| Crystal | Space group | System | Theory | Result |
|---|---|---|---|---|
| Zn2GaAl3O8 (zinc gallium aluminum oxide) | Cm | - | MACE-MPA-0 (machine-learned potential) | bulk modulus 184 GPa |
| MgC2 (magnesium carbide) | P4_2/mnm | biaxial ε_∥ = +0.75%, (110) plane | HSE | strain normal to the (110) plane -0.206 % |
| La4PTe3 | Cmmm | - | PET-MAD-S 1.6 (machine-learned potential) | formation energy -1.9 eV per atom |
| C4Br6 | R-3m | at 4.5 GPa | r2SCANh | calculated band gap 3.0 eV |